Rh₃W (#194), substitutional tantalum impurity at the tungsten site (Ta_W), 1/6 substitution by DFT-PBEsol => substitution energy E_sub -1.29 eV
awaruite (FeNi₃) by DFT-PBEsol => electronic density of states near the Fermi level (within about 0.4 eV) 0.863 states/eV per atom, electron spin polarization in an energy window around E_F -59.48 %, maximum spin magnetic moment on a single atom 2.872 Bohr magnetons [observed: ordered moment 3 μB (for Fe, ordered alloy, approximate value, neutron scattering)]